DFT-HSE06 predicts that a neutral Te vacancy defect in a sheet of SiBiTe3 (supercell size: 30 atoms, reference: pure elements) has a formation energy of 1.70 eV.
rMS-RPBEl gives a neutral Ag vacancy (8-fold site) in FeAg3F7 [Cmmm] (33-atom cell, from the pure elements) (remark: not the ground state; doubtful: it includes the strain energy of another functional's geometry) a formation energy of 0.20 eV.
DFT (LDA) predicts that a neutral Rb vacancy defect (8-fold site) in Rb2AsP2 [Fmmm, #69] (supercell size: 50 atoms, reference: pure elements) (remark: doubtful: it includes the strain energy of another functional's geometry) has a formation energy of 1.83 eV.
r2SCAN+D3(BJ) predicts that a neutral Si vacancy defect in U4Re7Si6 [Im-3m, #229] (supercell size: 34 atoms, reference: pure elements) has a formation energy of 4.06 eV.